Simulation summary

crystal & space group & functional & result \\
\hline
Li3OsH7 & Cm & r2SCAN & valence-band separation Ev1 − Ev2 0.06 eV \\
Mg₅Pd₄Zn & P4/mmm, tetragonal & r2SCAN & density of states at the Fermi energy 0.31 per eV per atom \\
Nb2WB2 & P4/mbm & r2SCAN & partial DOS of Nb 4d states at EF per eV and Nb atom 0.29; partial DOS of W 5d states at EF per eV and W atom 0.45; partial DOS of B 2p states at EF per eV and B atom 0.078 \\
Ag₃PdSc₃O₈ & C2/m, monoclinic & r2SCAN & energy above the ground-state hull 70 meV per atom; E_coh per atom 5.20 eV/atom; volumetric mass density 5.40 g/cc \\